Na4NiO6Se in C2 by r2SCAN+U => computed bandgap energy 2.19 eV